First-principles data

tetragonal AlTaN (P4/nmm) by PET-OMat-S (machine-learned potential) => minimum optical phonon frequency ω_min at the Γ point (imaginary modes negative) 72.75 cm^-1